Calculated properties

1. tetragonal Cs2ClBr [No. 123], S-for-Br substitution, doped with 12.5% sulfur and biaxially strained by +1.2% in the (001) plane: PBEsol a-axis lattice constant 4.203 angstrom, unit-cell parameter c 8.287 angstrom, average of the 14 shortest interatomic distances from the doping site 3.868 angstrom, atomic volume change ΔΩ/Ω_0 0.115 %